First-principles data

| Formula | Space group | Theory | Result | observed |
|---|---|---|---|---|
| rhombohedral Ag1 As3 O12 Ti2 | R-3c | HSE | theoretical smallest direct band-gap energy E_g,dir 3.56 eV | - |
| NaLuO2 | R-3m | HSE | theoretical smallest direct band-gap energy E_g,dir 5.49 eV; calculated density 7.22 g/cm^3; energy above the convex hull of competing phases -131 meV/atom | - |
| Cs2GeBrCl3 | Aem2 | HSE | theoretical smallest direct band-gap energy E_g,dir 2.86 eV | - |
| KCaBi | Pnma | HSE | theoretical smallest direct band-gap energy E_g,dir 1.42 eV | - |
| tetragonal TlInSe2 | I4/mcm | HSE | theoretical smallest direct band-gap energy E_g,dir 1.10 eV; bandgap calculated with spin–orbit coupling (SOC) 0.89 eV | smallest direct gap 1.36 eV (TlSe type, single crystal, forbidden direct transition, extrapolated to zero pressure, optical absorption), band gap 1.1 eV |
| Mg5CdTe2O12 | P1 | PBE0 | theoretical smallest direct band-gap energy E_g,dir 5.29 eV; calculated density 4.94 g/cm^3 | - |
| Li2HgCdSb2 | P-4m2 | r2SCANh | theoretical smallest direct band-gap energy E_g,dir 0.36 eV; calculated density 6.38 g/cm^3 | - |
| LiB3 | I4/mcm | HSE | theoretical smallest direct band-gap energy E_g,dir 1.43 eV | - |
| BaRe2O8 | I4/m | HSE | theoretical smallest direct band-gap energy E_g,dir 5.80 eV | - |
| BaBi2Po7 | R-3m | r2SCAN+rVV10 | theoretical smallest direct band-gap energy E_g,dir 0.26 eV | - |
| orthorhombic B1 Be2 Cu1 S4 | Pmc2_1 | HSE | theoretical smallest direct band-gap energy E_g,dir 3.75 eV | - |
| LiSiS | P-3m1 | HSE | theoretical smallest direct band-gap energy E_g,dir 1.54 eV | - |